DFT results

Formula  Theory  Remark  E_m of interstitial F along [001] [eV]  E_m of interstitial F along [1-30] [eV]
diffusive transport of fluorine along the Σ5[001](310) symmetric tilt GB in tungsten (bcc)  DFT-PBEsol  the same calculation in r2SCAN missed its lab check  0.61  1.39